First-principles data

Crystal  Theory  Remark  Adsorption energy from the free atom, once it has entered or rearranged the surface [eV]
a single Cu adatom at a B step (with a triangular microfacet), with Bi in every second site of its edge, of Cu(111)  r2SCAN+rVV10  this method missed its lab check on metal adatoms; the added element's arrangement is assumed; one such structure, met by chance  -4.018